{"formula": "C₂₈H₁₂F₄N₄O₂S₂", "sg": "P1̄", "xc": "r²SCAN+D3(BJ)-ATM", "remark": "doubtful", "me* [m0]": 1.91}
{"formula": "Hg2InBi5", "sg": "Cm", "xc": "LDA", "remark": "doubtful: it relaxed to a cell whose proportions differ from the given one's by over 8%", "calculated electronic band gap [eV]": 0.0}
{"formula": "CoPdSn6", "sg": "R-3", "case": "on the lattice of CoCuSn6", "xc": "SevenNet-0 (machine-learned potential)", "stiffness matrix element C11 [GPa]": 86.06, "stiffness matrix element C12 [GPa]": 69.79, "stiffness matrix element C13 [GPa]": 60.17, "stiffness matrix element C33 [GPa]": 78.60, "stiffness matrix element C44 [GPa]": 0.75}
{"formula": "Zr₂HfS₂Se₄", "sg": "P3m1", "case": "under biaxial strain of -0.75% in the (0001) plane", "xc": "r²SCAN+rVV10", "absorption edge at α = 10 μm⁻¹ [eV]": 1.609, "reflectance at 589 nm [%]": 43.11, "real part of the complex refractive index at 589 nm": 3.831, "extinction coefficient at 589 nm": 1.897, "real part of the complex refractive index at 193 nm": 1.917, "extinction coefficient at 193 nm": 2.141}
{"formula": "PbGe6Se3Te4", "sg": "R3m", "xc": "optB88-vdW", "hole eff. mass (directional harmonic avg.) [m0]": 0.487}
{"formula": "Cd₂AlIn₃Se₈", "sg": "R3̄m", "xc": "PBEsol+D3(BJ)", "remark": "doubtful: it includes the strain energy of another functional's geometry", "enthalpy of formation [eV/atom]": -0.5}
{"formula": "Cd₆HgTe₇", "sg": "R3m", "xc": "PBEsol", "enthalpy of formation [eV/atom]": -0.3}
{"formula": "Ca6SO2Br6", "sg": "P-31m", "xc": "HSE06+D3(BJ)", "calculated minimum vertical band gap [eV]": 4.879, "hole eff. mass (directional harmonic avg.) [m0]": 0.910, "modulus of rigidity (Hill average) [GPa]": 15.78, "aggregate Young's modulus Y (VRH) [GPa]": 40.62, "stiffness matrix element C11 [GPa]": 73.70, "stiffness matrix element C12 [GPa]": 27.80}
{"formula": "famatinite-type Cu₃AsSe₄", "case": "under biaxial strain of +1.5% in the (110) plane", "xc": "MACE-MPA-0 (machine-learned potential)", "strain-induced change in total energy [meV/atom]": 2.342, "mean in-plane stress σ∥ (positive = tensile) [GPa]": 1.114}
{"formula": "Hf4CoNi3Ge4", "sg": "I-42m", "case": "+2% biaxial strain in the (001) plane", "xc": "HSE06", "calculated electronic band gap [eV]": 0.0}
{"formula": "ZrTe5", "sg": "Cmcm", "case": "-0.75% uniaxial strain along [001]", "xc": "revPBE0", "calculated electronic band gap [eV]": 0.5, "experiment": "ZrTe5 (Cmcm): optical gap 0.03 eV (single crystal, 3e+16 carriers per cm³, low-carrier sample A, absorption onset well above the 6 meV band gap, optical conductivity)"}
{"formula": "La₂Cu₃ZnSn₄", "sg": "P4̄m2", "case": "under biaxial strain of +1.5% in the (001) plane", "xc": "r²SCAN", "DOS near EF (about ±0.2 eV) [states/eV per atom]": 0.266, "strain-induced change in total energy [meV/atom]": 3.311, "mean in-plane stress σ∥ (positive = tensile) [GPa]": 1.695}
{"formula": "Sc₃In₃Sb₂Se₄", "sg": "P1̄", "xc": "PET-OMat-S (machine-learned potential)", "remark": "without LO-TO splitting", "ω_max(Γ) [cm^-1]": 231}
{"formula": "Ga2Al2N3P", "sg": "Cm", "xc": "PET-OMat-S (machine-learned potential)", "bulk modulus K [GPa]": 131}
{"formula": "Fe₂MnPt", "sg": "Fm3̄m", "xc": "MS-PBEl", "DOS near EF (about ±0.2 eV) [states/eV per atom]": 0.757, "mean magnitude of the group velocity on the Fermi surface [10⁵ m/s]": 3.238, "electron spin polarization in an energy window around EF [%]": -57.80, "max. atomic spin moment ms [Bohr magnetons]": 3.233}
{"formula": "Au₂PSe", "sg": "R3̄m", "xc": "r²SCAN", "atomic volume [Å³ per atom]": 19}
{"formula": "BaSbO₃", "sg": "C2/m", "xc": "r²SCAN", "remark": "doubtful", "me* [m0]": 0.27}
{"formula": "TiHfN₂", "sg": "R3̄m", "case": "under 4 GPa", "xc": "r²SCAN", "volumetric strain [%]": -1.392}
{"formula": "Pb₃Sc₂Cr₂As₂O₅", "sg": "I4/mmm", "xc": "HSE06", "calculated electronic band gap [eV]": 0.0}
{"formula": "Sc₂Cu₂Al₂InSn", "sg": "Cmmm", "xc": "HSE06", "enthalpy of formation [eV/atom]": -0.4}
{"formula": "Fe₂Mn", "sg": "P3̄m1", "xc": "r²SCAN", "remark": "doubtful", "enthalpy of formation [eV/atom]": 0.1}
{"formula": "RhNi₂Cu₂Al₅", "sg": "P4mm", "case": "under biaxial strain of -0.5% in the (001) plane", "xc": "r²SCAN", "DOS near EF (about ±0.2 eV) [states/eV per atom]": 0.323, "strain-induced change in total energy [meV/atom]": 0.303, "mean in-plane stress σ∥ (positive = tensile) [GPa]": -0.965}
{"formula": "Mg₄NiSTe₄", "sg": "I4̄", "xc": "mBEEF", "remark": "doubtful: it includes the strain energy of another functional's geometry", "enthalpy of formation [eV/atom]": -0.9}
{"formula": "Nb₅Pb", "sg": "Cmmm", "xc": "PET-MAD-S 1.6 (machine-learned potential)", "enthalpy of formation [eV/atom]": 0.1}